Ru3Rh2Al5 in P4/mmm, tetragonal, (100) plane strained biaxially by +2%, remaining dimensions unchanged by PBEsol => ⟨dNN⟩ 2.599 Å, minimum first-shell coordination distance d_min of Rh 2.631 Å, longest Rh bond length in the first coordination shell 2.631 Å